Simulation summary

[PBEsol] Sr2Zn5Ge3 (space group Cmm2), Al substituting for Zn (next to 1 Ge and 4 Zn), 1 in 15: density of states within about 0.4 eV of the Fermi level = 0.243 states/eV per atom
[PBEsol] CuNi6Co (space group P4/mmm), substitutional zinc impurity at the nickel site (next to 4 Co and 8 Ni), site fraction 1/24: density of states within about 0.4 eV of the Fermi level = 1.243 states/eV per atom, spin polarisation near the Fermi level = -59.12 %, net spin moment of the cell = 19.27 μB, largest spin moment on one atom = 1.716 μB